Calculated properties

## FePS3 (space group C2/m)
HSE06 results
net magnetization: 0.80 μ_B/atom

## La2VGe6 (space group C2/m)
PBE results
net magnetization: 0.14 μ_B/atom

## Rh5Ni3 (space group Cmm2), on the lattice of Pt5Ni3
PBE results
net magnetization: 0.42 μ_B/atom

## CaMn2PAs (space group I4mm)
PBEsol results
net magnetization: 0.61 μ_B/atom